{"formula": "TaMoGe₂Si₂", "sg": "C2/m", "xc": "HSE06", "density of states within about 0.2 eV of the Fermi level [states/eV per atom]": 0.224}